According to optB86b-vdW, Ti2AlN [P63/mmc] (+1% biaxial strain in the (0001) plane) has a density of states within about 0.2 eV of the Fermi level of 0.479 states/eV per atom, an energy relative to the unstrained cell of 2.434 meV/atom and a mean in-plane stress, positive in tension of 3.185 GPa.

At the SevenNet-l3i5 (machine-learned potential) level, MoPtAl2 [#123] (at the lattice parameters of MoCuAl2) (remark: without LO-TO splitting) shows a top optical phonon of 317 cm-1.

At the PBEsol on HSE06 bands + SOC level, ScInAl2N4 [R-3m] (-2.4% biaxial strain in the (0001) plane) (remark: doubtful) shows a hole mobility at 300 K (mean over directions) of 66.38 cm²/(V s) and a hole mobility at 300 K (normal to the strained plane) of 47.16 cm²/(V s).

At the r2SCAN level, D03 Fe3Ga [#225] (+4.5% shear, axes [001] and [110]) shows a mean distance to the nearest neighbour of 2.454 Å, a shortest distance from Fe to its first shell of neighbours of 2.453 Å and a longest distance from Fe to its first shell of neighbours of 2.566 Å.

According to PET-MAD-S 1.6 (machine-learned potential), Hf2Ti3NbN6 [#164] has a bulk modulus of 245 GPa.

According to vdW-DF3-opt1, BaSr2Sb2 [P-3m1] has a mean electron mass of 0.41 m_e.

At the HSE06 level, Cd2HgZnTe4 [#156] shows a calculated smallest direct gap of 1.069 eV.

At the PBEsol level, ZrSi5N8 [#216] shows a bulk modulus of 270 GPa.